DFT results

wurtzite CuI in P63mc, no. 186, uniaxially strained by +2% along [0001] by GGA-PBE (remark: doubtful) => ⟨ε_∞⟩ 6.183, static refractive index n(0) averaged over directions 2.486 [experiment: unstrained CuI (marshite, F-43m): refractive index = 2.385 (at 535 nm, natural crystal, Tl line); unstrained CuI (zincblende, F-43m): electronic permittivity = 5.5]
Cd2BaP2 in P-3m1, no. 164, +1% (11-20) biaxial strain, out-of-plane dimension fixed by GGA-PBE (remark: doubtful) => ⟨ε_∞⟩ 12.58, static refractive index n(0) averaged over directions 3.547
Al2GaSbAs2 in I-4m2, no. 119, pressurized to 2 GPa by GGA-PBE (remark: doubtful) => ⟨ε_∞⟩ 12.18, static refractive index n(0) averaged over directions 3.489
rock salt MgTe by r²SCAN => ⟨ε_∞⟩ 7.504, static refractive index n(0) averaged over directions 2.739, Δn (n_e − n_o) 0.000
La2GeSiO7 in Cm, no. 8 by r2SCAN+D3(BJ)-ATM => ⟨ε_∞⟩ 3.267, static refractive index n(0) averaged over directions 1.807
AlN in F-43m, no. 216, (110) in-plane biaxial strain of +1.6% by PBE+D3(BJ) => ⟨ε_∞⟩ 4.638, static refractive index n(0) averaged over directions 2.154 [experiment: unstrained AlN (P63mc): refractive index = 2.15 (infrared); unstrained AlN (zinc blende, F-43m): electronic permittivity = 4.2]
wurtzite ZnSe in P63mc by GGA-PBE => ⟨ε_∞⟩ 7.086 [experiment: ZnSe (F-43m): electronic permittivity = 5.75 (286 K)]
H4NF in P63mc, +1% biaxial strain in the (0001) plane, other dimensions held by GGA-PBEsol => ⟨ε_∞⟩ 1.820, static refractive index n(0) averaged over directions 1.349, Δn (n_e − n_o) 0.001 [experiment: unstrained H4NF (solid, P63mc): refractive index = 1.315 (at 589 nm, hexagonal)]